First-principles data

Formula & Symmetry & Theory & Bulk modulus [GPa] \\
\hline
YScCS & P6$_3$mc, no. 186 & PBEsol & 122 \\
YS$_2$ (yttrium disulfide) & P2$_1$/c, no. 14 & PET-MAD-S 1.6 (machine-learned potential) & 84 \\
K$_6$O$_2$Se & P$\bar{3}$1m, no. 162 & PBEsol & 17 \\
W$_2$Mo$_8$Cr & C2/m, no. 12 & PBEsol & 285 \\